DFT results

Within HSE, gallium-site boron paired with gallium-site iron in hexagonal gallium(III) nitride (charge 0, spin 5/2, about C1 symmetry, nucleus: Ga with 4 N at 1.95 to 1.96 Å, 3.22 Å from the atom with the most spin) (remark: the isotropic part lacks core polarization) is found to have a gallium-69 hyperfine parameter along the principal axis of weakest coupling of 5.11 MHz, an intermediate-magnitude principal value of the ⁶⁹Ga hyperfine tensor of 5.91 MHz and a largest-magnitude principal value of the ⁶⁹Ga hyperfine tensor of 8.28 MHz.
S on O's site next to a vacancy of Ga in β-Ga2O3 (C2/m) (charge 0, spin 1/2, on the Ga site with 4 O at a mean 1.84 Å and the O site with 3 Ga at a mean 1.87 Å, about C1 symmetry, nucleus: Ga with 3 O at 1.83 to 1.87 Å and 1 S at 2.30 Å, 2.3 Å from the atom with the most spin) was studied in HSE (remark: a lower, rearranged state exists; the isotropic part lacks core polarization), where its gallium-69 hyperfine parameter along the principal axis of weakest coupling equals -63.1 MHz, its intermediate-magnitude principal value of the ⁶⁹Ga hyperfine tensor equals -70.8 MHz and its largest-magnitude principal value of the ⁶⁹Ga hyperfine tensor equals -73.8 MHz.